First-principles data

Task: estimate the PBEsol on HSE06 geometries result for a Fe atom occupying a Ga lattice site next to an Al atom occupying a Ga lattice site in beta-gallium sesquioxide (charge 0, spin 5/2, on the Ga site with 6 O at a mean 2.00 Å and the Ga site with 6 O at a mean 2.00 Å, about C1 symmetry, nucleus: O with 2 Ga at 1.83 to 1.95 Å and 1 Fe at 1.96 Å, 1.96 Å from the atom with the most spin).
Answer: Fermi contact hyperfine coupling a_iso of ¹⁷O -13.2 MHz, uniaxial hyperfine constant b of the oxygen-17 nucleus (A∥ = a + 2b) -2.15 MHz, ¹⁷O quadrupole coupling constant 4.01 MHz and Voronoi spin population of the atom 0.176 electrons

Task: estimate the DD-PBE0 on HSE06 geometries result for a vacancy of Ge next to interstitial H in α-quartz GeO2 (P3121) (charge 0, spin 1/2, about C1 symmetry, nucleus: O with 1 Ge at 1.78 Å, with the most spin).
Answer: Fermi contact hyperfine coupling a_iso of ¹⁷O -45.0 MHz, uniaxial hyperfine constant b of the oxygen-17 nucleus (A∥ = a + 2b) -139 MHz, ¹⁷O quadrupole coupling constant -15.0 MHz and Voronoi spin population of the atom 0.970 electrons

Task: estimate the PBEsol on HSE06 geometries result for an Ag atom occupying a Hf lattice site in ordered Hf0.5Zr0.5O2 (Pc) (polar orthorhombic phase, Hf and Zr in alternate (001) planes, charge -2, spin 1/2, about C1 symmetry, nucleus: O with 2 Zr at 2.12 to 2.19 Å, 1 Hf at 2.19 Å and 1 Ag at 2.21 Å, 2.21 Å from the atom with the most spin).
Answer: Fermi contact hyperfine coupling a_iso of ¹⁷O -37.5 MHz, uniaxial hyperfine constant b of the oxygen-17 nucleus (A∥ = a + 2b) -15.5 MHz and Voronoi spin population of the atom 0.098 electrons

Q: What does DD-PBE0 on HSE06 geometries give for a Sr atom occupying a Hf lattice site next to a Sr atom occupying a Hf lattice site in hafnium(IV) oxide (Pca2_1) (charge 0, spin 1, about C1 symmetry, nucleus: O with 1 O at 1.46 Å, 2 Hf at 2.09 to 2.56 Å and 2 Sr at 2.39 to 2.48 Å, part of the defect, 3.35 Å from the atom with the most spin) (remark: the electron may be partly the host's own)?
A: The Fermi contact hyperfine coupling a_iso of ¹⁷O is 0.26 MHz, the uniaxial hyperfine constant b of the oxygen-17 nucleus (A∥ = a + 2b) is -0.35 MHz, the ¹⁷O quadrupole coupling constant is -19.1 MHz and the Voronoi spin population of the atom is 0.001 electrons.

Task: estimate the PBEsol on HSE06 geometries result for interstitial Cu next to a C atom occupying an O lattice site in α-aluminum(III) oxide (charge +1, spin 1, about C1 symmetry, nucleus: O with 4 Al at 1.84 to 2.03 Å, 2.58 Å from the atom with the most spin).
Answer: Fermi contact hyperfine coupling a_iso of ¹⁷O -14.6 MHz, uniaxial hyperfine constant b of the oxygen-17 nucleus (A∥ = a + 2b) -4.74 MHz, ¹⁷O quadrupole coupling constant 2.31 MHz and Voronoi spin population of the atom 0.059 electrons

Q: What does hybrid DFT (HSE06) give for Hf on La's site next to Zr on La's site in hexagonal La2O3 (P-3m1) (charge +1, spin 1/2, about Cs symmetry, nucleus: O with 1 Zr at 2.05 Å and 3 La at 2.44 to 2.80 Å, part of the defect, 2.05 Å from the atom with the most spin) (remark: this charge is never the stable one)?
A: The Fermi contact hyperfine coupling a_iso of ¹⁷O is -10.8 MHz, the uniaxial hyperfine constant b of the oxygen-17 nucleus (A∥ = a + 2b) is -1.44 MHz, the ¹⁷O quadrupole coupling constant is 0.82 MHz, the quadrupole asymmetry parameter is 0.82, the Voronoi spin population of the atom is 0.013 electrons and the l = 0 projected spin population in the atom's PAW sphere is 0.001 electrons.

Task: estimate the DD-PBE0 on HSE06 geometries result for Hf on Zr's site next to interstitial O in monoclinic ZrO2 (P21/c) (charge +1, spin 1/2, about C1 symmetry, nucleus: O with 1 O at 1.37 Å, 2 Zr at 2.19 to 2.58 Å and 1 Hf at 2.81 Å, part of the defect and with the most spin) (remark: this charge is never the stable one).
Answer: Fermi contact hyperfine coupling a_iso of ¹⁷O -39.5 MHz, uniaxial hyperfine constant b of the oxygen-17 nucleus (A∥ = a + 2b) -101 MHz and Voronoi spin population of the atom 0.543 electrons

Task: estimate the PBEsol on HSE06 geometries result for a Sc atom occupying a Mg lattice site next to a F atom occupying an O lattice site in magnesium monoxide (charge +1, spin 1/2, about C2v symmetry, nucleus: O with 5 Mg at 2.04 to 2.12 Å and 1 Sc at 2.16 Å, 2.16 Å from the atom with the most spin).
Answer: Fermi contact hyperfine coupling a_iso of ¹⁷O -13.6 MHz, uniaxial hyperfine constant b of the oxygen-17 nucleus (A∥ = a + 2b) -3.20 MHz, ¹⁷O quadrupole coupling constant -0.40 MHz and Voronoi spin population of the atom 0.029 electrons

Q: What does PBEsol on HSE06 geometries give for a Hg atom occupying a Sn lattice site in tetragonal rutile tin(IV) oxide (charge 0, spin 1, about D2h symmetry, nucleus: O with 2 Sn at 2.04 to 2.05 Å and 1 Hg at 2.17 Å, 2.17 Å from the atom with the most spin, mean of 4 alike)?
A: The Fermi contact hyperfine coupling a_iso of ¹⁷O is -22.2 MHz, the uniaxial hyperfine constant b of the oxygen-17 nucleus (A∥ = a + 2b) is -17.8 MHz, the ¹⁷O quadrupole coupling constant is 8.37 MHz and the Voronoi spin population of the atom is 0.223 electrons.

Q: What does r2SCAN on HSE06 geometries give for a Hf atom occupying an Y lattice site next to a Ca atom occupying an Y lattice site in cubic yttrium sesquioxide (Ia-3) (charge +1, spin 1/2, on the Y site with 6 O at a mean 2.28 Å and the Y site with 6 O at a mean 2.28 Å, about C1 symmetry, nucleus: O with 4 Y at 2.26 to 2.35 Å, 2.83 Å from the atom with the most spin) (remark: in a test radical the isotropic part was over 25% off the all-electron value)?
A: The Fermi contact hyperfine coupling a_iso of ¹⁷O is -12.6 MHz and the uniaxial hyperfine constant b of the oxygen-17 nucleus (A∥ = a + 2b) is -14.8 MHz.

Task: estimate the PBEsol on HSE06 geometries result for a Cr atom occupying a Ti lattice site in rutile titanium(IV) oxide (P4_2/mnm) (charge 0, spin 1, about C2 symmetry, nucleus: O with 2 Ti at 1.93 to 1.96 Å and 1 Cr at 1.94 Å, 1.94 Å from the atom with the most spin, mean of 2 alike).
Answer: Fermi contact hyperfine coupling a_iso of ¹⁷O 2.13 MHz, uniaxial hyperfine constant b of the oxygen-17 nucleus (A∥ = a + 2b) 1.58 MHz, ¹⁷O quadrupole coupling constant -2.22 MHz and Voronoi spin population of the atom 0.016 electrons

Q: What does hybrid DFT (HSE06) give for La on Zr's site next to a vacancy of O in ZrSiO4 (I41/amd) (charge 0, spin 1/2, about Cs symmetry, nucleus: O with 1 Si at 1.61 Å and 2 Zr at 2.22 to 2.26 Å, 1.61 Å from the atom with the most spin) (remark: this charge is never the stable one)?
A: The Fermi contact hyperfine coupling a_iso of ¹⁷O is -54.8 MHz, the uniaxial hyperfine constant b of the oxygen-17 nucleus (A∥ = a + 2b) is -14.1 MHz, the ¹⁷O quadrupole coupling constant is 3.48 MHz, the quadrupole asymmetry parameter is 0.85, the Voronoi spin population of the atom is 0.088 electrons and the l = 0 projected spin population in the atom's PAW sphere is 0.006 electrons.